[DFT-r2SCAN] near-interface Ga dangling bond (three N neighbours) with an extra O, Si₃N₄ on polar-face GaN, at a depth of 0.6 Å in GaN, measured from interface 1 between its Ga face (0001) and Si₃N₄ (remark: one site in one model; the site was built around H, so may be tight; a lower structure may be missing; the passivant also bonds to other atoms; the defect moves or rebonds away from this site; not checked against measurements): passivation reaction energy Er (products minus reactants) using O₂ molecules as the reference, with the Fermi level halfway between the GaN band edges = -3.42 eV, passivation reaction energy (negative if exothermic) from H2O, releasing H2 (Fermi level at mid-gap of GaN) = -0.94 eV